Within HSE06, interstitial copper near the Si(001)/SiO2 interface (model 2) (2.7 Å into the Si from interface 1, bonded to 1 O + 6 Si at charge +1, bonded to 1 O + 1 Si at charge -1) (remark: one site in one model) is found to have a total spin moment in charge state 0 of 1 Bohr magnetons, a d_min of the Cu atom (bond to Si, q = 0) of 2.363 Å, an intrinsic atomic orbital charge, Cu atom, q = 0 of 0.71 e and a largest atomic Hirshfeld spin population, on Si, charge state 0 of 0.11 Bohr magnetons.
the aqueous oxidation of the Ge-Ge bond of Ge(OGeH3)(GeH3)2-GeH3 (a cluster model of germanium under its native oxide) by HO2⁻ (1 M etchant, +3 explicit H2O, multi-step oxidation) was studied in PBE0-D3(BJ)/SMD//B3LYP-D4 (remark: this method missed its lab check; ωB97M-V's barriers for Ge and SiGe are far above those from measured etch rates), where its overall free-energy barrier ΔG‡ (25 °C, largest climb from the reactants or any earlier minimum) equals 67.9 kJ/mol and its common logarithm of the transition-state theory (TST) rate per bond per second in 1 molar etchant at 25 °C equals 0.9.
The Ta(Zr)–Cl(O) complex in m-zirconia (charge +1, spin 1/2, on the O site with 3 Zr at a mean 2.09 Å, about C1 symmetry, nucleus: Zr with 7 O at 2.04 to 2.32 Å, 4.0 Å from the atom with the most spin) was studied in r2SCAN on HSE06 geometries (remark: hardly checked against measurements for such a metal; the isotropic part lacks core polarization; in a test radical the isotropic part was over 25% off the all-electron value), where its anisotropic component (A∥ − A_iso)/2 of the ⁹¹Zr hyperfine tensor equals 0.81 MHz.
The Ta(Hf)–In(Hf) complex in baddeleyite-type hafnium oxide (charge 0, atom: O with 1 Ta at 1.93 Å, 1 Hf at 2.08 Å and 1 In at 2.29 Å, 1.9 Å from the defect) was studied in PBEsol ΔSCF on r2SCAN geometries (remark: such values missed their lab check), where its O 1s XPS chemical shift vs. the equivalent site in the defect-free crystal equals 0.03 eV and its O 1s XPS chemical shift vs. the mean of all oxygen sites in the defect-free crystal equals -0.21 eV.
Within r2SCAN+rVV10, wurtzite GaN co-doped with Li (12.5% of cation sites) and Ta (12.5% of cation sites) (fully relaxed, one Ga36Li6Ta6N48 SQS, uniform switching through the layered hexagonal (P6_3/mmc) structure) is found to have a volume per cation at the transition state of 22.66 Å^3, a c/a ratio at the saddle point of 1.392 and a theoretical bandgap (at the transition state) of 0.86 eV.
Rh(1,5-cyclooctadiene)* + O* → Rh(cyclo[CH2CH2CHCHCH2CHCHCH])* + OH* on the Rh(100) surface (cod: 1,5-cyclooctadiene) was studied in rev-vdW-DF2 (remark: this method puts whole depositions too far uphill), where its ΔE of reaction with adsorbates at infinite separation equals 0.03 eV.
subsurface interstitial H under the Si/Ti-terminated Ti5Si3(0001) surface (the most weakly bound atom of an adsorbed layer of 10.4 H atoms/nm² (5 per cell), with the others left on the surface, most stable site up to 2.15 Å deep) was studied in rev-vdW-DF2 (remark: this method missed its lab check on pure metals), where its energy relative to adsorbed H equals -0.45 eV.
A hydroxyl's H at interstitial H (charge +1) in low-density a-InGaZnO4 (ρ = 5.53 g/cm³) was studied in HSE06 on r2SCAN geometries (remark: such values missed their lab check, which had only other elements; a learned potential made the glass; some sites aren't minima in HSE06; some sites include a lasting rearrangement of the glass), where its absolute ²H quadrupole coupling constant C_Q, averaged over 37 sites equals 0.254 MHz, its ²H C_Q magnitude (min. of 37 sites) equals 0.125 MHz, its max. absolute ²H QCC (C_Q, 37 sites) equals 0.310 MHz, its 1σ variation over 37 sites in the unsigned ²H NMR quadrupolar coupling C_Q equals 0.047 MHz, its average absolute value of C_Q(²H) across the 7 O–H sites whose O has 1 Ga and 2 Zn bonded neighbors equals 0.260 MHz and its average absolute quadrupolar coupling constant C_Q of H-2, 6 sites with its O bonded to 2 In equals 0.271 MHz.